Simulation summary

| Crystal | Symmetry | Case | Functional | Remark | Result |
|---|---|---|---|---|---|
| Pt₂Al₃ | P-3m1 | - | SCAN | - | density of states within about 0.4 eV of the Fermi energy 0.180 states/eV per atom |
| Hf₂TaS₄Te₂ | P3m1 | vanadium-on-Ta substitution, substituted fraction x = 1/4 | rVV10 | doubtful | density of states within about 0.4 eV of the Fermi energy 0.355 states/eV per atom; net spin magnetic moment per cell 2.763 μB; highest spin moment of any atom 1.847 μB |
| Ca₂AgCu₃Sn₄ | P-4m2 | - | rev-vdW-DF2 | - | density of states within about 0.4 eV of the Fermi energy 0.392 states/eV per atom |
| ZrPd₃Ge₂ | Pmc2₁ | Na-on-Zr substitution, substituted fraction x = 1/4 | HSEsol | - | density of states within about 0.4 eV of the Fermi energy 0.344 states/eV per atom |
| Sr₅RhAg₂ | P-1 | Pt-on-Rh substitution, substituted fraction x = 1/4 | HSEsol | - | density of states within about 0.4 eV of the Fermi energy 0.517 states/eV per atom |
| B2 TiRu | - | - | AM05 | - | density of states within about 0.4 eV of the Fermi energy 0.287 states/eV per atom |
| SnGe5 | Pmm2 | neutral Sn vacancy, 24-atom cell | vdW-DF3-opt1 | - | density of states within about 0.4 eV of the Fermi energy 0.258 states/eV per atom |
| Mg₂La₃Ag | C2/m | - | rev-vdW-DF2 | - | density of states within about 0.4 eV of the Fermi energy 1.036 states/eV per atom |
| Au | Im-3m | Ge substituting for Au, 1 in 32 | optB86b-vdW | - | density of states within about 0.4 eV of the Fermi energy 0.293 states/eV per atom |
| Ir₂PdSn₄ | R-3m | Cd-on-Sn substitution (6-fold site), substituted fraction x = 1/16 | DFT-r2SCAN | - | density of states within about 0.4 eV of the Fermi energy 0.418 states/eV per atom |
| Dy3PdIn5 | P-62m | - | DFT-HSE06 | - | density of states within about 0.4 eV of the Fermi energy 0.263 states/eV per atom; spin polarization near the Fermi level 7.47 %; highest spin moment of any atom 5.082 μB |
| YNbSi | P4/nmm | Ta-on-Nb substitution, substituted fraction x = 1/8 | DFT-PBEsol | - | density of states within about 0.4 eV of the Fermi energy 0.814 states/eV per atom |
| PuIn₃ | Pm-3m | neutral antisite In on the Pu sublattice, cell size N_atoms = 32 | DFT-r2SCAN | - | density of states within about 0.4 eV of the Fermi energy 0.995 states/eV per atom; spin polarization near the Fermi level 16.59 %; net spin magnetic moment per cell 4.559 μB; highest spin moment of any atom 5.433 μB |
| TiTe | P4/nmm | neutral N interstitial, cell size N_atoms = 32 | r2SCAN+D3(BJ) | - | density of states within about 0.4 eV of the Fermi energy 0.640 states/eV per atom |
| In3Al5N6P2 | P3m1 | Mg substituting for Al (site 2 of 5), 1 in 15 | AM05 | - | density of states within about 0.4 eV of the Fermi energy 0.081 states/eV per atom |
| TiPt₈ | I4/mmm | Li-on-Pt substitution (next to 11 Pt and 1 Ti), dopant: Li, 6.25% | DFT-HSE06 | - | density of states within about 0.4 eV of the Fermi energy 0.543 states/eV per atom |
| Nb₅Se₄ | I4/m | Lu-on-Nb substitution (12-fold site), substituted fraction x = 1/15 | HSE12 | - | density of states within about 0.4 eV of the Fermi energy 0.388 states/eV per atom |
| L12 Fe₃Pt | Pm-3m | Zn-on-Pt substitution, dopant: Zn, 25% | HISS | doubtful: the cells may be in different spin or electronic states, so their differences needn't come from the stated change | density of states within about 0.4 eV of the Fermi energy 0.234 states/eV per atom; spin polarization near the Fermi level -18.68 %; net spin magnetic moment per cell 38.89 μB; highest spin moment of any atom 3.301 μB |
| Hf₄ZnGeC₂ | P-6m2 | Ta-on-Hf substitution (site 2 of 2), substituted fraction x = 1/16 | DFT-HSE06 | - | density of states within about 0.4 eV of the Fermi energy 0.284 states/eV per atom |
| PdSnSe₃ | - | Bi-on-Se substitution (next to 3 Pd) in a sheet, substituted fraction x = 1/12 | DFT (LDA) | doubtful: the average over energy may be far from the value at the Fermi level itself, and can even change the other way | density of states within about 0.4 eV of the Fermi energy 0.343 states/eV per atom |
| MnAuCuAl | F-43m | - | SOGGA | doubtful | density of states within about 0.4 eV of the Fermi energy 0.340 states/eV per atom; spin polarization near the Fermi level -18.85 % |
| HfNb₇Al₂C₆ | P3m1 | Hg-on-Al substitution (next to 6 Al and 6 Nb), dopant: Hg, 12.5% | DFT-PBEsol | - | density of states within about 0.4 eV of the Fermi energy 0.228 states/eV per atom |
| MgAg₃Ga₃ | R-3 | neutral interstitial Mg, cell size N_atoms = 28 | DFT-HSE06 | - | density of states within about 0.4 eV of the Fermi energy 0.208 states/eV per atom |
| CoB | I41/amd | - | DFT-HSE06 | - | density of states within about 0.4 eV of the Fermi energy 0.285 states/eV per atom |
| Ti₄Ni₄Ge₃Si | Pm | Au-on-Ni substitution (site 1 of 4), substituted fraction x = 1/8 | HISS | - | density of states within about 0.4 eV of the Fermi energy 0.368 states/eV per atom |
| Ti₂IrPdCu₂Al₂ | P-4m2 | Au-on-Pd substitution, substituted fraction x = 1/4 | DFT-HSE06 | - | density of states within about 0.4 eV of the Fermi energy 0.372 states/eV per atom |
| BaAgGaGe₂ | I-4m2 | Zn-on-Ga substitution, substituted fraction x = 1/5 | BEEF-vdW | - | density of states within about 0.4 eV of the Fermi energy 0.317 states/eV per atom |
| Cr3Si-type Mo₃Si | - | - | OFR2 | - | density of states within about 0.4 eV of the Fermi energy 0.481 states/eV per atom |
| Np4SO3 | Pm-3m | - | DFT-PBEsol | doubtful | density of states within about 0.4 eV of the Fermi energy 2.062 states/eV per atom; spin polarization near the Fermi level 74.58 % |
| BaAg₂In₂ | Cmme | Cs-on-Ba substitution, substituted fraction x = 1/6 | HSE12s | - | density of states within about 0.4 eV of the Fermi energy 0.536 states/eV per atom |
| Hf2NiCu3Ga2 | P3m1 | neutral Ga vacancy (next to 6 Cu), 32-atom cell | DFT-r2SCAN | - | density of states within about 0.4 eV of the Fermi energy 0.454 states/eV per atom |
| MoVS4 | - | sheet | DFT-r2SCAN | - | density of states within about 0.4 eV of the Fermi energy 0.495 states/eV per atom |